Computed values

* CaIr₄La₈ (space group I4/m, No. 87), (100) facet: DFT (r2SCAN) surface energy 0.60 J/m²
* Hf5Zr2N2 (space group C2/m), (10-1) surface: DFT (r2SCAN) surface energy 1.86 J/m²
* VCrC2 (space group P4/mmm), (001) surface: DFT-PBEsol surface energy 1.39 J/m²
* In₄LaPd (space group Cmcm, No. 63), (100) facet: DFT (r2SCAN) surface energy 0.85 J/m²
* InSc₅ (space group Cmmm, No. 65), (010) facet: DFT (r2SCAN) surface energy 1.20 J/m²
* Ag₁₆Cu₈IrP₇Se₃₂ (space group P1, No. 1), (010) facet: DFT (r2SCAN) surface energy 0.25 J/m²
* SiCH₄Br (space group Pbca, No. 61), (120) facet: DFT (r2SCAN) surface energy 0.04 J/m²
* Ir₃Sn₄ (space group Pnma, No. 62), (100) facet: DFT-PBEsol surface energy 1.00 J/m²